DFT results

## MgInGa4O8 (F-43m)
MACE-MPA-0 (machine-learned potential) results
energy of mixing from MgGa5O8 and MgIn5O8 in the F-43m structure: -11.03 meV/atom
Poisson's ratio (Hill average): 0.312
longitudinal speed of sound in a polycrystal: 6.254 km/s
transverse speed of sound in a polycrystal: 3.267 km/s
elastic Debye temperature: 482.8 K